* Ti(CH3NCH2)(N(CH3)2)2Cp adsorbed on Si-terminated C54-TiSi2(111): rev-vdW-DF2 shortest C–Si bond length between adsorbate and surface 1.99 Å, shortest N–Si bond length between adsorbate and surface 1.97 Å, maximum Ti–N bond distance in the adsorbate 2.25 Å, maximum C–N bond distance in the adsorbate 1.49 Å, maximum Ti–C bond distance in the adsorbate 2.40 Å, largest C-C bond length inside the adsorbate 1.42 Å
* a stack of α-In2Se3 (fourfold side down), α-In2Se3 (fourfold side down) and α-In2Se3 (fourfold side up) (bottom to top) in AbBcA BcCaB CbAaC stacking, sites lettered from the bottom, anions in capitals: rev-vdW-DF2 with spin-orbit coupling (remark: not checked against measurements; rough, as the gap is nearly or fully closed) ΔV (electrostatic potential averaged over atomic sites, layer 2 − layer 1, counted from the bottom) -787.8 mV, ΔV (electrostatic potential averaged over atomic sites, layer 3 − layer 2, counted from the bottom) 108.7 mV